{"compound": "clean m-HfO2(001)", "system": "surface Hf atom (bonded to 5 O, and to 2 Cl of the adsorbate; 0.7 Å below the adsorbate-free surface's top heavy atom) beside reacted TiCl4 (split into Cl3Ti (on Hf and O) and Cl (on Hf)), coverage 0.95 per nm²", "method": "r2SCAN ΔSCF on r2SCAN+rVV10 geometries", "remark": "its lab check passed, but had no case like this; the surface is metastable, as it has a lower form; other products may be lower; less sure for a transition metal in a compound", "core-level Hf 4f7/2 binding-energy shift (relative to the substrate's own line) [eV]": 0.09, "initial-state part of the Hf 4f7/2 shift (relative to the substrate's own line) [eV]": 0.05, "final-state (screening) part of the Hf 4f7/2 shift (relative to the substrate's own line) [eV]": 0.04}